First-principles data

## BaNbRhO₆ in P312
PBEsol results
Hill shear modulus: 32.01 GPa
E_VRH: 86.15 GPa
c11: 176.7 GPa
c12: 97.41 GPa
c13: 61.21 GPa
c33: 100.3 GPa

## A-type Y₂O₃ in P3̄m1
DD-r2SCANH results
calculated max. energy gap near E_F: 6.813 eV
calculated energy of the lowest unoccupied state relative to the highest occupied state: 6.813 eV
observed: Y2O3 (cubic, Ia-3): band gap 5.6 eV